Calculated properties

Compound, Symmetry, Method, Average volume per atom [Å³/atom]
Ba2Ag2SeSF2, "P4mm, #99", r²SCAN, 21.8
Mn2RuAl, "F-43m, #216", r²SCAN, 13.9
Ti3Nb3Pt2, R32, r²SCAN, 16.5
CuMn5Te8, "F-43m, #216", r2SCAN+rVV10, 26.6